a regular Si atom (as a self-trapping site) near the interface of HfO2/nitrided SiO2 on Si(001), 2.9 Å into the amorphous SiO2 from interface 3, the second interface of SiO2 with HfO2, at a site bonded to 4 O
functional: HISS
remark: one site in one model; shallow levels aren't counted
equilibrium charge state for any Fermi level position in the Si gap: 0.00 e

O interstitial near the Si(111) interface with SiO2, 2.8 Å into the Si from interface 1, bonded to 2 Si at charge 0
functional: HSE06
remark: one site in one model; shallow levels aren't counted
equilibrium charge state for any Fermi level position in the Si gap: 0.00 e